DFT results

Hg1 Te2 Ti1 [P63/mmc] | r²SCAN | modulus of rigidity: 11 GPa | E: 28 GPa
Cs1 Li1 Sn2 [Fd-3m] | r2SCAN+rVV10 | modulus of rigidity: 9 GPa | E: 22 GPa
TlPb2Cl5 [P21/c] | r2SCAN+rVV10 | modulus of rigidity: 13 GPa | E: 34 GPa
Mo2 Nb2 O11 [C2/m] | r2SCAN+rVV10 | modulus of rigidity: 51 GPa | E: 127 GPa
C3 Mg1 Mo3 [Pm-3m] | r²SCAN | modulus of rigidity: 176 GPa | E: 436 GPa
TiNi3-type ThPd3 [P63/mmc] | r²SCAN | modulus of rigidity: 53 GPa | E: 142 GPa
KAu5 [P6/mmm] | r²SCAN | modulus of rigidity: 30 GPa | E: 80 GPa
Al1 Fe2 W8 [I4/mmm] | r²SCAN | modulus of rigidity: 133 GPa | E: 340 GPa
Pd6HgAl [Fm-3m] | r²SCAN | modulus of rigidity: 34 GPa | E: 96 GPa
Cd16 O1 Te31 Zn16 [Cmm2] | r²SCAN | modulus of rigidity: 18 GPa | E: 49 GPa
As1 Li1 O6 Te1 [P312] | r²SCAN | modulus of rigidity: 41 GPa | E: 105 GPa
Mg1 Mn1 Mo2 O8 [C2/m] | r2SCAN+U | modulus of rigidity: 38 GPa | E: 95 GPa
Na1 Pb8 Sn18 Te27 [Fm-3m] | r²SCAN | modulus of rigidity: 25 GPa | E: 63 GPa
Au6 C8 Nb3 V9 [P31m] | r²SCAN | modulus of rigidity: 87 GPa | E: 229 GPa
Al6 Ge1 Zr3 [Cmmm] | r²SCAN | modulus of rigidity: 65 GPa | E: 160 GPa
zircon-type scandium orthoarsenate [I41/amd] | r2SCAN+rVV10 | modulus of rigidity: 79 GPa | E: 204 GPa
K1 N8 Ta2 W4 [Pmm2] | r²SCAN | modulus of rigidity: 79 GPa | E: 205 GPa
Lu5MgAl5SiO18 [P-1] | r²SCAN | modulus of rigidity: 128 GPa | E: 323 GPa
Al1 Os2 V1 [Fm-3m] | r²SCAN | modulus of rigidity: 163 GPa | E: 413 GPa
Al32 Co15 Zr12 [R3m] | r²SCAN | modulus of rigidity: 91 GPa | E: 223 GPa
Cr1 Nb4 Sb4 [I4/m] | r²SCAN | modulus of rigidity: 52 GPa | E: 131 GPa
Al1 Li1 Ni7 O16 Zn7 [R3m] | r2SCAN+U | modulus of rigidity: 84 GPa | E: 221 GPa
Ca1 Cu4 Sn1 [F-43m] | GGA-PBEsol | modulus of rigidity: 53 GPa | E: 136 GPa
Hf8 N12 Pb6 Sc7 [P-31m] | r²SCAN | modulus of rigidity: 42 GPa | E: 108 GPa
As1 Cd1 P1 Sn1 [I212121] | r2SCAN+rVV10 | modulus of rigidity: 28 GPa | E: 73 GPa
GaAl3O6 [Cm] | r²SCAN | modulus of rigidity: 103 GPa | E: 264 GPa
Ba2 O7 Ra2 [P2/m] | r2SCAN+rVV10 | modulus of rigidity: 38 GPa | E: 97 GPa
Ca3 Li1 Ni1 O6 [R-3c] | r²SCAN | modulus of rigidity: 32 GPa | E: 89 GPa
Cu1 Ge1 Pt14 [P2] | r²SCAN | modulus of rigidity: 44 GPa | E: 125 GPa
Bi6 S1 Te2 [P-3m1] | r2SCAN+D4 | modulus of rigidity: 17 GPa | E: 44 GPa
C1 Sc2 Si1 Sn1 Th2 [C2/m] | r²SCAN | modulus of rigidity: 58 GPa | E: 144 GPa
Ag1 Cl2 Cu1 Pt2 Sb4 Sr5 [P2/m] | r2SCAN+rVV10 | modulus of rigidity: 26 GPa | E: 66 GPa